First-principles data

Q: What does r2SCAN give for Ba$_{8}$Mn$_{8}$O$_{21}$ [Pm, no. 6]?
A: The volume is 14.0 Å³/atom.

Q: What does r2SCAN give for Zn$_{18}$IrW$_{17}$N$_{36}$ [P1, no. 1]?
A: The volume is 9.9 Å³/atom.